With HSE06, we obtain for Nd2ScNO3 [I4mm] a magnetic moment of 0.86 μB per atom.

With PBEsol, we obtain for Hf4Mn2Fe3Co3 [R-3m] a computed band gap of 0.00 eV.

With HSE06, we obtain for Co5In2Ni [R3m, No. 160] (biaxially strained by -1% in the (10-10) plane) a density of states within about 0.2 eV of the Fermi level of 0.240 states/eV per atom, a spin polarisation near the Fermi level of -17.82 % and a largest spin moment on one atom of 2.342 μB.

Calculations on Nb2MoS2Se4 [P3m1, No. 156] with LDA yield a density of states within about 0.2 eV of the Fermi level of 0.615 states/eV per atom.